Computed values

monoclinic-phase HfO2 (-111), bare prior to replacing O with 2 Cl (3.1 per square nanometre), recoil ejection of Hf from the surface, kick along the outward normal to the Hf atom, which has 5 Hf-O and 1 Hf-Cl bonds to the surface and lies 2.63 Å below the highest atom, 1.31 nm² cell at 0 K, one trajectory after a recoil of 22.56 eV, the departing fragment being the kicked atoms with any ligands that hung on them, less any that have broken away | r²SCAN molecular dynamics (remark: may be off, as the trajectory didn't conserve energy well) | force pulling the departing fragment back (at 10.41 fs) 5.87 eV/Å | force pulling the departing fragment back (at 22.27 fs) 6.98 eV/Å | force pulling the departing fragment back (at 35.43 fs) 6.63 eV/Å | force pulling the departing fragment back (at 47.62 fs) 6.56 eV/Å | force pulling the departing fragment back (at 64.22 fs) 7.01 eV/Å | force pulling the departing fragment back (at 85.56 fs) 2.51 eV/Å